DFT results

Crystal, Case, Functional, Remark, Barrier to migrate 10 Å from its lowest site [eV]
excess Cs atom in non-crystalline La2O3, "charge: +1, configurational average over supercells", r2SCAN+rVV10 on r2SCAN geometries, "not checked against measurements; a learned potential made the glass; a saddle is unconfirmed; a lower path may be missing; the glass settles at the lowest site, which raises the barrier", 3.38
extra strontium atom in porous organosilicate glass (SiCOH) with a 2:3 methyl-to-Si ratio, "charge: +2, configurational average over supercells", r2SCAN+rVV10 on r2SCAN geometries, not checked against measurements; the glass is a bond-switching model, 1.38
an extra Ni atom in amorphous GeS2, "charge 0, mean over cells", PBEsol on r2SCAN geometries, not checked against measurements; a learned potential made the glass; the guest binds to a flaw of the glass in some cells; charge or spin leaves the guest in some cells; an electronic state is unsure, 1.60
excess Zr atom in non-crystalline HfO2, "charge: +4, configurational average over supercells", PBEsol on r2SCAN geometries, not checked against measurements; a learned potential made the glass; a saddle is unconfirmed; a lower path may be missing, 5.40
one additional Mo atom in normal-density a-SiO2 (bond-switching model), "charge: 0, configurational average over supercells", HSE06 on r2SCAN geometries, not checked against measurements; the glass is a bond-switching model, 2.17
an extra Ru atom in hydrogenated amorphous silicon carbonitride (SiCN:H) with 39% H, "charge 0, mean over cells", HSE06 on r2SCAN geometries, not checked against measurements; the glass is a bond-switching model; a lower path may be missing, 2.71
excess W atom in non-crystalline LaAlO3, "charge: 0, configurational average over supercells", DD-PBE0 on r2SCAN geometries, not checked against measurements; a learned potential made the glass, 3.02
excess La atom in non-crystalline La2Si2O7, "charge: +3, configurational average over supercells", HSE06 on r2SCAN geometries, not checked against measurements; a learned potential made the glass, 4.17